DFT results

formula  space group  functional  ΔHf [eV/atom]
Y2Co2In  Cmmm  r²SCAN  -0.34
cadmium orthosilicate  #148  HSE06  -1.89
Sr5Bi2O2  #123  HSE06  -1.80
Y2Mo2O7 pyrochlore  -  r²SCAN  -2.91
MnPtZn2  #59  r²SCAN  -0.49
Li2SnS3  #15  r2SCAN+rVV10  -1.07
AgBiOS  #129  r2SCAN+rVV10  -0.75
WOs3  P63/mmc  r²SCAN  -0.05
Sn3WO6  R-3  HSE06  -1.47
HgSnS3  P21/m  r2SCAN+rVV10  -0.37
Ca2PtN2  #139  r²SCAN  -0.87
FeCo5Ga2  I4/mmm  r2SCAN+rVV10  -0.14